* ordered In$_{0.375}$Al$_{0.625}$Sb (Cm): PET-OMat-S (machine-learned potential) formation energy -0.12 eV atom⁻¹